compound	symmetry	method	states at the Fermi level [per eV per atom]
Ni4PdCu	No. 12	r2SCAN	1.20
Hf4Se5S	No. 12	r2SCAN	0.21
Au2CuAl	No. 12	r2SCAN	0.25
FePd5Zn4	P4/mmm	r2SCAN	0.31
TaSe3 (tantalum triselenide)	No. 11	r2SCAN+rVV10	0.15
VMoIr6	No. 187	r2SCAN	0.50
DyGa6	P4/nbm	r2SCAN	0.14
AuSb3	No. 166	r2SCAN+rVV10	0.45
Cu3Te4	No. 12	r2SCAN	0.52
ScTi2TaC4	I4/mmm	r2SCAN	0.13
NbVFe	Imma	r2SCAN	0.80
SrCa2Zn2Ga2	R-3m	r2SCAN	0.37
SrCo2AsN	No. 63	r2SCAN	0.50
Sr2CaLaO4	No. 10	r2SCAN	0.21
Sr2CuIn8	P4/mmm	r2SCAN	0.52
La4RuAg	No. 216	r2SCAN	0.92